First-principles data

Task: estimate the r2SCAN+U result for tavorite-type basic ferric sulfate (remark: has imaginary modes).
Answer: most imaginary phonon frequency -157 cm-1, highest phonon frequency 3702 cm-1 and highest longitudinal phonon frequency at gamma 3702 cm-1

Task: estimate the DFT-r2SCAN result for NaNO2 (space group Imm2).
Answer: elastic constant (C44) 15.0 GPa, elastic constant (C55) 5.1 GPa and elastic constant (C66) 9.9 GPa